Task: estimate the DFT-r2SCAN result for scheelite-type ReRbO₄.
Answer: shear modulus 11 GPa and Young's modulus 28 GPa

Task: estimate the r2SCAN+rVV10 result for MnMg₄Te₅ (I-4).
Answer: shear modulus 13 GPa and Young's modulus 35 GPa

Task: estimate the r2SCAN+U result for Au₂NiGeO₄ (P2/c).
Answer: shear modulus 59 GPa and Young's modulus 159 GPa

Task: estimate the DFT-r2SCAN result for In₅CaO₈ (F-43m).
Answer: shear modulus 42 GPa and Young's modulus 113 GPa

Q: What does DFT-r2SCAN give for CoRhS4 (P21/c)?
A: The shear modulus is 78 GPa and the Young's modulus is 194 GPa.

Q: What does DFT-r2SCAN give for Mn₃Se₂S₄ (Pbca)?
A: The shear modulus is 36 GPa and the Young's modulus is 90 GPa.

Task: estimate the r2SCAN+U result for Cu₃CsO₂ (P-3m1).
Answer: shear modulus 10 GPa and Young's modulus 27 GPa

Task: estimate the r2SCAN+U result for MgCuP₂O₇ (P2₁/c).
Answer: shear modulus 66 GPa and Young's modulus 168 GPa

Task: estimate the r2SCAN+U result for Ni₂Gd₂O₅ (P4/mmm).
Answer: shear modulus 58 GPa and Young's modulus 153 GPa

Q: What does r2SCAN+rVV10 give for In₂O₅P (P-1)?
A: The shear modulus is 53 GPa and the Young's modulus is 137 GPa.

Task: estimate the r2SCAN+rVV10 result for In₂CuAgSe₄ (I-4).
Answer: shear modulus 17 GPa and Young's modulus 47 GPa

Task: estimate the r2SCAN+rVV10 result for ThAg₂Ba₂Se₅ (C2/m).
Answer: shear modulus 20 GPa and Young's modulus 52 GPa

Q: What does DFT-r2SCAN give for CoMo₂B₂ (Immm)?
A: The shear modulus is 211 GPa and the Young's modulus is 521 GPa.

Task: estimate the DFT-r2SCAN result for GaWTi₂ (Fm-3m).
Answer: shear modulus 66 GPa and Young's modulus 176 GPa

Q: What does DFT-r2SCAN give for Cd₂MoO₇Se (P2₁)?
A: The shear modulus is 19 GPa and the Young's modulus is 50 GPa.

Task: estimate the DFT-r2SCAN result for Mn₂ScSiC (Cmcm).
Answer: shear modulus 86 GPa and Young's modulus 218 GPa

Q: What does r2SCAN+U+rVV10 give for Bi17W3O34 (P1)?
A: The shear modulus is 30 GPa and the Young's modulus is 77 GPa.

Q: What does DFT-r2SCAN give for MoTa₃ (Fm-3m)?
A: The shear modulus is 64 GPa and the Young's modulus is 175 GPa.

Q: What does DFT-r2SCAN give for SnCuMg (F-43m)?
A: The shear modulus is 41 GPa and the Young's modulus is 104 GPa.

Q: What does DFT-r2SCAN give for CdPtSc₄ (F-43m)?
A: The shear modulus is 34 GPa and the Young's modulus is 90 GPa.

Q: What does DFT-r2SCAN give for ZnTi₂C MAX phase?
A: The shear modulus is 77 GPa and the Young's modulus is 194 GPa.

Q: What does DFT-r2SCAN give for rhombohedral Al₄C₃?
A: The shear modulus is 124 GPa and the Young's modulus is 300 GPa.

Task: estimate the r2SCAN+rVV10 result for Ag2CdSiS4 (Pmn21).
Answer: shear modulus 15 GPa and Young's modulus 42 GPa

Task: estimate the DFT-r2SCAN result for TaRuO₄ (C2/m).
Answer: shear modulus 83 GPa and Young's modulus 223 GPa

Task: estimate the DFT-r2SCAN result for ordered Ta₀.₇₅Nb₀.₂₅C (Cmmm).
Answer: shear modulus 228 GPa and Young's modulus 558 GPa

Task: estimate the r2SCAN+rVV10 result for antifluorite Rb₂O.
Answer: shear modulus 12 GPa and Young's modulus 31 GPa

Task: estimate the r2SCAN+U result for NiC2O4 (P21/c).
Answer: shear modulus 48 GPa and Young's modulus 116 GPa

Task: estimate the DFT-r2SCAN result for Al₃Hf₄ (P6/mmm).
Answer: shear modulus 98 GPa and Young's modulus 233 GPa

Q: What does DFT-r2SCAN give for Sr₃Ge₂O₇ (I4/mmm)?
A: The shear modulus is 96 GPa and the Young's modulus is 237 GPa.

Q: What does r2SCAN+rVV10 give for Cd2ZnTe2Se (I-4m2)?
A: The shear modulus is 17 GPa and the Young's modulus is 46 GPa.

Q: What does DFT-r2SCAN give for PtTe2 (P-3m1)?
A: The shear modulus is 26 GPa and the Young's modulus is 65 GPa.

Q: What does DFT-r2SCAN give for Mg₂YO₃ (Immm)?
A: The shear modulus is 86 GPa and the Young's modulus is 214 GPa.